Simulation summary

Fd-3m LiGa(110) on Fd-3m PrPt2(110) by r2SCAN+rVV10 → work of separation 2.56 J m⁻², shortest nearest-neighbor distance across the interface 2.42 angstrom, contact potential V_c 0.41 eV
P-1 Te3SeO8(001) on P-3m1 CaMg2Sb2(0001) by r2SCAN+rVV10 → work of separation 0.44 J m⁻², shortest nearest-neighbor distance across the interface 2.06 angstrom, interface dipole barrier -0.52 eV